First-principles data

We ran BLYP on tetragonal HfO8RuTi2 (space group P422, tetragonal) (with the lattice vectors of HfGeTi2O8) and found that its computed E_gap is 0.15 eV. We ran PBE0@PBE on monoclinic S8Sn3Zr (space group C2/m, monoclinic) (uniaxial strain ε = -0.5% along [010]) (remark: doubtful: the k-points may have missed a band edge, or a crossing of bands) and found that its computed E_gap is 1.58 eV. We ran RPBE on a sheet of In2SbCl and found that its average electron effective mass is 0.25 m_e. We ran GFN1-xTB (tight binding) on monoclinic GeN4Si2 (space group Pm, monoclinic) (-3% isotropic strain within the (100) plane) and found that its V/N is 11.4 Å³ per atom.